Relaxed structures from a DFT study of a free-standing (-111) film of 3 cation layers cut from monoclinic (P21/c) HfO2; with 4 H2O taken up on each face per 44 Å² cell

They can include metastable forms, forms that only their symmetry keeps from distorting, and reference structures, such as a clean host or a free molecule. Many lattices were held, and may come from another functional. Learned potentials proposed many of the starting structures, and made any amorphous part.

A film (16 H, 12 Hf and 32 O atoms), relaxed in r2SCAN+rVV10:
60
Lattice="6.6928 0 0 3.2212 6.5086 0 0 0 28.7" pbc="T T F"
H 1.613 2.529 7.018
O 2.103 2.703 7.824
H 3.416 3.784 8.133
H 2.17 1.822 8.328
O 4.07 4.361 8.597
H 4.87 3.819 8.755
H 4.954 6.384 8.789
H 3.923 0.638 8.92
O 4.915 0.789 8.96
H 8.501 6.397 9.032
O 2.328 0.524 9.185
H 8.229 3.78 9.184
O 8.341 4.416 9.911
O 5.582 3.46 10.428
O 0.159 0.008 10.683
O 3.368 2.33 10.886
Hf 3.613 4.389 10.882
Hf 5.366 1.458 11.109
Hf 2.067 0.789 11.301
O 7.236 6.413 11.451
Hf 7.024 4.389 11.591
O 7.326 2.226 11.874
O 5.098 5.279 12.116
O 2.317 4.428 12.434
O 5.135 1.864 13.1
O 2.339 1.072 13.479
O 6.833 4.158 13.713
Hf 7.069 1.974 14.009
O 3.393 6.454 14.126
Hf 5.33 5.579 14.275
Hf 8.807 4.889 14.424
O 4.052 4.014 14.572
Hf 3.847 1.986 14.69
O 7.304 6.309 14.986
O 1.885 2.887 15.22
O 5.781 2.095 15.599
O 5.127 6.039 16.265
O 9.039 5.188 16.583
O 3.59 1.733 16.824
Hf 7.113 6.078 17.108
O 6.902 4.054 17.248
Hf 2.156 3.169 17.398
Hf 5.55 2.5 17.59
O 0.855 1.628 17.813
Hf 3.832 6.078 17.817
O 4.064 3.95 18.016
O 5.334 0.499 18.271
O 5.797 6.051 18.788
H 2.687 0.179 19.516
O 1.895 3.434 19.514
O 6 3.169 19.739
H 5.636 4.07 19.667
H 6.993 3.32 19.779
H 6.045 0.139 19.944
H 2.489 4.083 19.91
O 3.374 6.105 20.102
H 2.053 2.136 20.372
H 0.807 0.174 20.566
O 2.12 1.255 20.875
H 2.609 1.428 21.682

A film (16 H, 12 Hf and 32 O atoms), relaxed in r2SCAN+rVV10:
60
Lattice="6.6928 0 0 3.2212 6.5086 0 0 0 28.4" pbc="T T F"
H 1.632 2.523 6.976
O 2.105 2.7 7.792
H 3.411 3.78 8.105
H 2.17 1.82 8.297
O 4.064 4.359 8.567
H 4.866 3.819 8.724
H 4.948 6.383 8.76
H 3.919 0.636 8.892
O 4.911 0.788 8.932
H 8.499 6.397 9.003
O 2.323 0.522 9.156
H 8.221 3.781 9.153
O 8.335 4.416 9.88
O 5.578 3.459 10.399
O 0.154 0.007 10.653
O 3.364 2.329 10.856
Hf 3.609 4.388 10.852
Hf 5.361 1.458 11.079
Hf 2.063 0.788 11.27
O 7.231 6.413 11.422
Hf 7.019 4.39 11.561
O 7.323 2.226 11.843
O 5.093 5.28 12.086
O 2.312 4.425 12.401
O 5.132 1.86 13.071
O 2.335 1.076 13.452
O 6.829 4.16 13.683
Hf 7.067 1.975 13.973
O 3.389 6.455 14.094
Hf 5.324 5.58 14.25
Hf 8.804 4.891 14.392
O 4.047 4.01 14.533
Hf 3.841 1.985 14.661
O 7.302 6.309 14.959
O 1.872 2.89 15.202
O 5.783 2.102 15.564
O 5.119 6.033 16.238
O 9.045 5.167 16.537
O 3.585 1.735 16.788
Hf 7.115 6.081 17.081
O 6.883 4.063 17.285
Hf 2.164 3.195 17.363
Hf 5.55 2.505 17.542
O 0.876 1.656 17.838
Hf 3.823 6.103 17.801
O 4.084 3.924 17.997
O 5.377 0.486 18.167
O 5.813 6.17 18.773
H 2.771 0.417 19.357
O 1.892 3.823 19.436
H 7.647 3.837 19.669
O 5.806 2.573 19.884
H 2.761 5.012 19.936
H 6.256 1.721 19.993
O 3.466 5.75 20.028
H 4.888 2.404 20.221
H 2.659 2.7 20.184
H 4.291 5.293 20.241
O 3.264 1.953 20.524
H 2.988 1.761 21.424

A film (16 H, 12 Hf and 32 O atoms), relaxed in r2SCAN+rVV10:
60
Lattice="6.6928 0 0 3.2212 6.5086 0 0 0 26.4" pbc="T T F"
H 3.321 5.013 6.992
O 7.447 2.181 7.062
H 1.383 1.47 7.335
H 6.021 1.652 7.352
H 4.532 2.12 7.47
O 4.076 4.695 7.498
H 7.69 2.964 7.597
H 4.723 5.494 7.574
O 5.091 1.353 7.667
H 3.195 0.282 7.761
O 2.284 0.203 8.07
H 8.17 5.208 8.31
O 8.316 4.342 8.712
O 5.536 3.493 9.373
O 0.116 0.038 9.539
O 3.325 2.34 9.694
Hf 3.628 4.392 9.713
Hf 5.355 1.48 9.966
Hf 2.048 0.785 10.128
O 7.24 6.415 10.187
Hf 7.006 4.398 10.464
O 7.326 2.243 10.722
O 5.091 5.324 10.983
O 2.316 4.439 11.277
O 5.129 1.852 11.955
O 2.348 1.084 12.318
O 6.828 4.17 12.567
Hf 7.074 1.98 12.852
O 3.394 6.467 12.993
Hf 5.323 5.597 13.135
Hf 8.817 4.887 13.264
O 4.053 4.017 13.406
Hf 3.845 1.995 13.547
O 7.312 6.314 13.832
O 1.877 2.891 14.081
O 5.79 2.123 14.444
O 5.131 6.045 15.122
O 9.049 5.16 15.416
O 3.592 1.732 15.676
Hf 7.134 6.086 15.935
O 6.9 4.069 16.212
Hf 2.177 3.19 16.271
Hf 5.563 2.495 16.433
O 0.901 1.635 16.706
Hf 3.819 6.092 16.687
O 4.11 3.937 16.861
O 5.383 0.482 17.026
O 5.824 6.142 17.687
H 5.97 5.276 18.09
O 1.943 3.772 18.329
H 7.725 3.693 18.638
O 5.83 2.621 18.733
H 3.23 1.012 18.804
H 2.724 4.991 18.826
H 6.389 1.855 18.928
O 3.372 5.79 18.902
H 4.9 2.323 19.049
H 2.845 2.505 19.065
O 3.474 1.794 19.339
H 4.126 5.472 19.408

A film (16 H, 12 Hf and 32 O atoms), relaxed in r2SCAN+rVV10:
60
Lattice="6.6928 0 0 3.2212 6.5086 0 0 0 27.5" pbc="T T F"
H 3.316 5.019 7.017
O 7.438 2.195 7.072
H 1.374 1.484 7.345
H 6.014 1.668 7.363
H 4.526 2.135 7.486
O 4.073 4.704 7.522
H 7.682 2.976 7.609
H 4.718 5.505 7.594
O 5.085 1.368 7.681
H 3.187 0.296 7.771
O 2.277 0.22 8.08
H 8.167 5.214 8.331
O 8.315 4.347 8.731
O 5.533 3.501 9.391
O 0.114 0.047 9.554
O 3.322 2.35 9.719
Hf 3.625 4.4 9.735
Hf 5.353 1.488 9.976
Hf 2.047 0.79 10.142
O 7.235 6.422 10.188
Hf 7.003 4.408 10.482
O 7.328 2.252 10.737
O 5.088 5.332 11.002
O 2.31 4.463 11.299
O 5.132 1.841 11.967
O 2.347 1.081 12.334
O 6.824 4.174 12.582
Hf 7.076 1.985 12.86
O 3.399 6.475 13.04
Hf 5.325 5.595 13.163
Hf 8.812 4.898 13.29
O 4.046 4.019 13.416
Hf 3.843 1.993 13.554
O 7.308 6.312 13.863
O 1.878 2.899 14.084
O 5.783 2.147 14.445
O 5.145 5.985 15.162
O 9.039 5.184 15.462
O 3.592 1.718 15.671
Hf 7.119 6.078 15.993
O 6.929 4.057 16.243
Hf 2.18 3.166 16.265
Hf 5.572 2.49 16.425
O 0.869 1.609 16.636
Hf 3.825 6.078 16.72
O 4.092 3.924 16.842
O 5.351 0.523 17.121
O 5.798 6.103 17.702
H 2.785 0.261 18.374
O 2.036 3.421 18.391
H 5.643 4.024 18.601
O 5.876 3.081 18.699
H 7.822 3.25 18.689
H 2.738 4.748 18.809
O 3.213 5.649 18.884
H 9.176 6.288 18.934
H 2.98 2.438 19.144
H 5.112 2.652 19.163
O 3.654 1.793 19.555
H 3.414 1.726 20.483
